Simulation summary

Na2SrMnBr6 (space group R3) | r2SCAN+U+rVV10 | mh (∥ ab) 7.1 m_e | effective hole mass along the crystallographic c axis 6.0 m_e
YRhIrIn (space group F-43m) | r²SCAN | real relative permittivity (n² − k²) at 633 nm -3.0 | imaginary permittivity ε″ at 633 nm 14
ZrRuPdGa (space group I-4m2), 99Ru Mössbauer spectrum | r²SCAN | isomeric shift of ruthenium referred to Ru metal -0.39 mm/s | Ru quadrupole coupling constant 0.17 mm/s | Vzz(Ru) 2.25 ×10²¹ V/m² | (Vxx − Vyy)/Vzz at the Ru site 0.00
NaCrV2O7 (space group C2) | r2SCAN+U | atomic volume 12.4 Å3/atom
Li5URh6 (space group Cmmm) | r²SCAN | E_form -0.34 eV per atom
Hf6MoAl (space group I4/mmm) | r²SCAN | density of states at the Fermi level with spin-orbit coupling 0.75 per eV per atom
Ag2NpO4 (space group C2/m) | r2SCAN+U | computed Eg (direct) 1.47 eV | computed Eg^SOC 1.11 eV
ThScCBi (space group P4/nmm) | HSE06 | computed Eg^SOC 0.00 eV